Simulation summary

We ran rev-vdW-DF2 on CH3C(CH3)CH3 adsorbed on the (100) facet of RuAl with Al as the terminating layer and found that its minimum bond length from adsorbed-species carbon to surface aluminum is 2.08 angstrom and its C–C bond length in the adsorbate is 1.53 angstrom.

We ran rev-vdW-DF2 on CHC on Al-terminated θ-CuAl2(001) (remark: the surface itself rearranges) and found that its minimum bond length from adsorbed-species carbon to surface aluminum is 2.00 angstrom, its C–C bond length in the adsorbate is 1.41 angstrom and its length of the C–H bond in the adsorbed state is 1.11 angstrom.